First-principles data

compound & symmetry & case & experiment & theory & result \\
\hline
AgHgSbSe2 & P21/m & - & - & HSE06 hybrid DFT & calculated energy gap 0.42 eV \\
Cd₂GeSe₄ & I-42m & - & - & r2SCAN meta-GGA & κ_L along a at 300 K (BTE, r2SCAN) 2.46 W m⁻¹ K⁻¹; lattice contribution to the thermal conductivity along b at 300 K (Boltzmann transport, r2SCAN meta-GGA) 2.46 W m⁻¹ K⁻¹; lattice thermal conductivity along the c axis at 300 K (BTE, r2SCAN) 3.69 W m⁻¹ K⁻¹; phonon mean free path at which the normalized cumulative κ_L reaches 0.5 (BTE with r2SCAN, T = 300 K) 78.9 nm; average lattice thermal conductivity κ_L at 300 K without isotope scattering (Boltzmann transport equation, r2SCAN) 2.91 W m⁻¹ K⁻¹; relative weight of four-phonon processes in the scattering of heat-conducting phonons at 300 K (r2SCAN Boltzmann transport) 15.1 % \\
Nd₄SbTe₃ & Cmmm & - & - & r2SCAN+rVV10, for the best-conducting or the mean polarisation & energy ħω_pl of the lowest plasma resonance (highest-conductivity or mean polarisation) 1.70 eV \\
Sc4N3 & R-3m & - & - & r2SCAN meta-GGA & r2SCAN resistivity of a square wire of width 8 nm at 300 K, including any spin-orbit correction 34.8 μΩ-cm; electron Drude lifetime τ_D at T = 300 K from r2SCAN, with spin–orbit correction if any 25.7 fs; ρ_ph(77 K) from Ziman's resistivity formula 0.90 μΩ-cm; r2SCAN plasma energy including any spin-orbit correction 2.87 eV; phonon-limited TCR at 300 K (r2SCAN, including any SOC correction) 0.491 % per K; ρ_max/ρ_min over directions (r2SCAN, SOC-corrected where applicable) 6.18 \\
BiMnAlO₅ & Pbam & - & - & Meep, on r2SCAN+U with the gap of HSE06 & extinction ratio of the wire-grid polariser at a wavelength of 248 nm 21.7 dB; WGP transmission T (λ = 248 nm) 51 % \\
Cs₂SnTe₅ & I4/mcm & - & - & r2SCAN+rVV10 & formation enthalpy -0.69 eV/atom \\
Al2SiTe & C2/m & (001) surface & - & r2SCAN+rVV10 & ionization potential (IP) 4.54 eV \\
Fe₃Ni₁₂Zn & P4/mmm & - & - & r2SCAN meta-GGA & shear modulus G 102 GPa; Young's modulus 263 GPa \\
AlAsO3 & Pnma & - & - & r2SCAN+rVV10 & volume 9.8 Å³/atom \\
Cd3In2S6 & R3 & (02-21) surface & - & r2SCAN+rVV10 & γ_surf 0.57 J/m² \\
Nd₄NiMn₃O₁₂ & P-1 & - & - & r2SCAN+U & crystallographic density D_x 7.04 g cm⁻³; energy above the convex hull of competing phases 3 meV per atom \\
CuAuSiO₃ & Cc & without spin polarization & - & r2SCAN meta-GGA & formation enthalpy -1.45 eV/atom \\
Mn₂Ga₃ & I4/mmm & - & - & r2SCAN meta-GGA & crystallographic density D_x 7.29 g cm⁻³; energy above the convex hull of competing phases 89 meV per atom; cohesive energy (E_coh) 3.11 eV/atom; electronic density of states at the Fermi level N(E_F) 0.29 per eV per atom \\
Sc₄GeTe₃ & Cmmm & - & - & the Boltzmann equation for a metal (on r2SCAN's electron-phonon coupling, with PBEsol's spin-orbit correction) & electronic mean free path ℓ at T = 300 K from r²SCAN, with any spin–orbit coupling correction included 6.4 nm; phonon contribution to the electrical resistivity at 300 K at the r2SCAN level, with any spin-orbit coupling (SOC) correction included 35.12 μΩ-cm; r2SCAN resistivity of a square wire of width 8 nm at 300 K, including any spin-orbit correction 52.7 μΩ-cm; electron Drude lifetime τ_D at T = 300 K from r2SCAN, with spin–orbit correction if any 13.6 fs; ρ_max/ρ_min over directions (r2SCAN, SOC-corrected where applicable) 1.24; phonon-limited resistivity at 300 K along the most conductive direction (r2SCAN, with any spin-orbit correction) 31.09 μΩ-cm \\
MnCr2O8 & Pnnm & - & - & r2SCAN+U & volume 13.4 Å³/atom \\
post-perovskite magnesium metasilicate & - & - & MgSiO3 (enstatite, Pbca): formation enthalpy -1549 kJ/mol (298 K) & r2SCAN meta-GGA & formation enthalpy -2.82 eV/atom \\